- silver(001)/β-silicon nitride-type silicon nitride (10−10) stack: r2SCAN+rVV10 (remark: this method failed its lab check) work of separation 1.58 J/m², work of adhesion (at most twice the metal's surface energy) 1.58 J/m², contact angle 77 degrees
- cubic magnesium stannide (111)/MoSi2-type OsAl$_2$(101): r2SCAN+rVV10 work of separation 1.86 J/m², shortest distance across 2.63 Å, interface dipole -1.34 eV